First-principles data

| crystal | symmetry | system | theory | remark | result |
|---|---|---|---|---|---|
| cubic dititanium carbide(001) surface | - | 6.5 Å thick | PBE | - | density of states N(E) averaged over approximately EF ± 0.2 eV 0.781 states/eV per atom |
| TaWSi4 | - | film, in (010) orientation,, t_film ≈ 8 Å, surface ∥ parent {001}_tet, Ge replacing the outermost Si | PBEsol | doubtful | density of states N(E) averaged over approximately EF ± 0.2 eV 0.441 states/eV per atom |
| delta-AuSn | P63/mmc | (10-10) surface, 3.8 Å film | PBE | - | density of states N(E) averaged over approximately EF ± 0.2 eV 0.663 states/eV per atom |
| RhCo | Pmmn | (100) surface, 7.8 Å film | r2SCAN | - | density of states N(E) averaged over approximately EF ± 0.2 eV 0.860 states/eV per atom; spin polarization near EF -37.47 %; max. atomic spin moment ms 2.187 μB |
| rock-salt titanium carbide(001) surface | - | 12.9 Å thick | BLYP | - | density of states N(E) averaged over approximately EF ± 0.2 eV 0.139 states/eV per atom |
| Rh2Sn(010) surface | Pnma, no. 62 | 8.4 Å thick | revPBE | - | density of states N(E) averaged over approximately EF ± 0.2 eV 0.877 states/eV per atom |
| Hf2TiN3(001) surface | I4/mmm, no. 139 | 20.2 Å thick | PBE | - | density of states N(E) averaged over approximately EF ± 0.2 eV 0.363 states/eV per atom |
| HfTi2N3(010) surface | C2/c, no. 15 | 4.6 Å thick | PBEsol | - | density of states N(E) averaged over approximately EF ± 0.2 eV 0.610 states/eV per atom |